First-principles data

We ran DFT-PBEsol on BaHfZn2 [P4/mmm] (+2% uniaxial strain along [110]) and found that its length of lattice vector a is 3.465 angstrom, its c-axis lattice parameter is 7.627 angstrom, its mass density is 8.097 g/cm^3, its average nearest-neighbor distance ⟨dNN⟩ is 2.958 angstrom, its minimum first-shell distance around Hf is 2.808 angstrom and its maximum first-shell Hf–neighbour separation r_max is 2.836 angstrom.